HSE06 run on c-Si, substitutional sulfur, charge +1, spin 1/2, about Td symmetry, nucleus: Si with 3 Si at 2.34 Å and 1 S at 2.44 Å, with the most spin, mean of 4 alike (remark: the isotropic part lacks core polarization) finished: weakest principal silicon-29 hyperfine coupling = -13.6 MHz, ²⁹Si principal hyperfine coupling constant (intermediate in magnitude) = -13.6 MHz, ²⁹Si principal hyperfine coupling constant of largest magnitude = -49.2 MHz
HSE06 run on 4H-SiC, pair made of a silicon antisite on the carbon site and the fluorine interstitial, 4H polytype, charge 0, spin 1/2, on the hexagonal site of C, about Cs symmetry, nucleus: Si with 1 F at 1.90 Å and 4 Si at 2.18 to 2.24 Å, part of the defect and with the most spin (remark: this charge is never the stable one; the isotropic part lacks core polarization) finished: weakest principal silicon-29 hyperfine coupling = 17.0 MHz, ²⁹Si principal hyperfine coupling constant (intermediate in magnitude) = 19.4 MHz, ²⁹Si principal hyperfine coupling constant of largest magnitude = -83.7 MHz
HSE06 run on w-AlN, pair made of a substitutional silicon impurity at the aluminum site and an aluminum vacancy defect, charge 0, spin 1, about C1 symmetry, nucleus: Si with 4 N at 1.69 to 1.80 Å, part of the defect, 5.01 Å from the atom with the most spin (remark: the isotropic part lacks core polarization) finished: weakest principal silicon-29 hyperfine coupling = 0.29 MHz, ²⁹Si principal hyperfine coupling constant (intermediate in magnitude) = 0.84 MHz, ²⁹Si principal hyperfine coupling constant of largest magnitude = 0.93 MHz
HSE06 run on zircon-type HfSiO4, pair made of a silicon antisite on the hafnium site and a silicon antisite on the hafnium site, charge +1, spin 1/2, about C1 symmetry, nucleus: Si with 4 O at 1.61 to 1.70 Å, 1.7 Å from the atom with the most spin (remark: the isotropic part lacks core polarization) finished: weakest principal silicon-29 hyperfine coupling = 30.8 MHz, ²⁹Si principal hyperfine coupling constant (intermediate in magnitude) = 33.5 MHz, ²⁹Si principal hyperfine coupling constant of largest magnitude = 34.3 MHz